Simulation summary

[LAK on r2SCAN geometries] amorphous In-Ga-O with In:Ga = 3:1, O atom (bonded to 3 In and 1 Ga at 2.04 to 2.22 Å), sample 5, generated by quenching, no defect introduced (remark: such values missed their lab check; a learned potential made the glass): quadrupole coupling C_Q of ¹⁷O = 2.60 MHz
[BEEF-vdW on rescaled rev-vdW-DF2 geometries] Ag in place of one Si atom 0.7 Å below the Si/Ti-terminated TiSi(210) surface, axes b < c < a (remark: the same calculation in rev-vdW-DF2 missed its lab check on pure metals): substitution energy (Ag taken from solid Ag, Si returned to solid Si) = 2.56 eV, segregation energy (from the like site 5.0 Å deep, negative if this site is favored) = -0.17 eV